First-principles data

HSE predicts that YInTe2 (R-3m) has a computed E_gap of 0.23 eV.